First-principles data

the neodymium thorium boride Nd7ThB48 (I4/mmm) was studied in r2SCAN, where its volume equals 10 Å³ per atom.
As2Lu3Se (I4/mmm) was studied in r2SCAN+rVV10, where its shear modulus equals 64 GPa and its Young's modulus equals 156 GPa.
HfTaW3C2 (I4mm) was studied in r2SCAN, where its shear modulus equals 142 GPa and its Young's modulus equals 365 GPa.
Within r2SCAN, NO5Ta2Y (Pna2_1) is found to have a volume of 12 Å³ per atom.
Within Boltzmann equation in PET-OMAD, on a structure that the potential relaxed and DFT didn't, the mercury cadmium sulfide HgCdS2 (P-4m2) (temperature: 300, grain: 50) is found to have a mean lattice thermal conductivity at 300 K by the Boltzmann equation in a learned potential of 1.75 W/(m K), a lattice thermal conductivity in its best direction at 300 K by the Boltzmann equation in a learned potential of 1.95 W/(m K), a lattice thermal conductivity in its worst direction at 300 K by the Boltzmann equation in a learned potential of 1.35 W/(m K), a ratio of the best direction's lattice thermal conductivity to the worst's at 300 K by the Boltzmann equation in a learned potential of 1.44, a mean lattice thermal conductivity with one isotope of each element at 300 K by the Boltzmann equation in a learned potential of 1.77 W/(m K) and a mean width of the phonons, as a share of their frequency, at 300 K by the Boltzmann equation in a learned potential of 3.74 %.
The (311) facet of magnesium manganese oxide Mg6MnO8 (Fm-3m) was studied in r2SCAN (remark: may be polar), where its surface energy equals 2.1 J/m².
Within r2SCAN, for the best-conducting or the mean polarisation, the platinum gallium aluminum germanide Pt2GaAl2Ge (Pnma) (remark: above a zero of ε1 at 2.67 eV that is too damped to count) is found to have an energy of the lowest plasmon for the best-conducting or the mean polarisation of 16.88 eV.
Within HSE06, Al7O23P5 (P1) is found to have a calculated least direct gap of 6.62 eV.